Calculated properties

According to LDA, NaInSe2(11-20) (R-3m) (d_slab = 7.9 Å) has an electron affinity of 3.93 eV. At the PBEsol+D3(BJ) level, cubic aluminum arsenide(110) (d_slab = 8.1 Å) shows an electron affinity of 4.18 eV. In the lab, AlAs (F-43m) shows an electron affinity of 3.56 eV. At the r2SCAN level, the (010) surface of SnSi2 (Imm2) (12.3 Å film, hydrogen-capped) shows an electron affinity of 3.80 eV. At the WC level, the (110) surface of zinc-blende GaAs (F-43m) (12.2 Å film) shows an electron affinity of 3.99 eV. Experimentally, it has an electron affinity of 4.07 eV (single crystal, (110) face, photoelectric threshold minus gap). At the vdW-DF-C09 level, cubic boron phosphide(110) (d_slab = 20.9 Å) shows an electron affinity of 5.06 eV. According to r2SCAN, Ga2SbBi(11-20) (R3m) (d_slab = 4.5 Å) has an electron affinity of 3.78 eV. According to r²SCAN+D4, a two-dimensional crystal of aluminum oxychloride (Pmmn) (2-layer) has an electron affinity of 1.34 eV. According to HSE06, the (110) surface of ScInN2 (P4/mmm) (9.1 Å film) has an electron affinity of 3.39 eV.